When interstitial H in amorphous In-Si oxide (In:Si = 5:1) (mean over samples) is calculated with HSE06 (relaxed in HSE06) + transition-state theory with r²SCAN prefactors (remark: a learned potential made the glass; the activation energy is too high, to judge by measurements on In-Ga-Zn oxides), the activation energy of the defect's diffusivity (charge +1, 100 to 400 °C) is 1.33 eV.
We ran HSE06 + transition-state theory with r²SCAN prefactors on interstitial H in amorphous In-Ga-Sn-Zn oxide (In:Ga:Sn:Zn = 2:1:1:2) (145-atom sample no. 4) (remark: a learned potential made the glass; the activation energy is too high, to judge by measurements on In-Ga-Zn oxides) and found that its activation energy of the defect's diffusivity (charge +1, 100 to 400 °C) is 1.25 eV and its log10 of the diffusivity's Arrhenius prefactor in cm²/s (charge +1, 100 to 400 °C) is -1.5.